r2SCAN+rVV10 gives cubic GaSb(110) on a cubic RbI(100) substrate, lattice match 2 a work of separation of 0.173 J/m², a shortest distance across of 2.88 Å and an interface dipole of 0.725 eV.
r2SCAN+rVV10 predicts that cubic BaF2(111) on a cubic Tl2PtCl6(111) substrate has a work of separation of 0.307 J/m², a shortest distance across of 2.63 Å and an interface dipole of -0.391 eV.
r2SCAN+rVV10 gives Fm-3m SrS(100) on P-3m1 BaMg2Sb2(0001) a work of separation of 0.771 J/m², a shortest distance across of 2.57 Å and an interface dipole of -1.19 eV.
r2SCAN+rVV10 gives cubic Li2Te(110) on a tetragonal AgGaSe2(101) substrate a work of separation of 0.619 J/m², a shortest distance across of 2.53 Å and an interface dipole of -0.488 eV.